DFT results

Formula, Case, Theory, Remark, Minimum Ga–Cl bond length [Å], Largest bonded Ga–Cl distance [Å], Ga–O bond length to the surface [Å], Height relative to the topmost heavy atom of the surface before adsorption [Å]
a-HfO2 (6.7 OH/nm²), "Ga atom (bonded to 3 Cl, and to O of the surface) of intact adsorbed GaCl3, surface coverage 0.84 nm⁻²", r²SCAN+rVV10, "one small patch, and a learned potential made the glass; a bond of the surface opens", 2.16, 2.21, 1.84, -0.1